Compound & Symmetry & Functional & ωLO,max [cm⁻¹] \\
\hline
tetragonal C4H6FN3Zn & I-42d & r²SCAN and r²SCAN+rVV10 & 3146 \\